Simulation summary

Compound; Symmetry; Case; Functional; Distance from the Ru atom to its nearest neighbour, Se (charge -3) [Å]; Displacement of the Ru atom from the lattice site (charge -3) [Å]
As₂Se₃; C2/m; Ru_{As} defect, 4i lattice site, nearest-neighbour shell of 6 Se atoms, mean separation 2.68 Å; r2SCAN+rVV10; 2.43; 0.26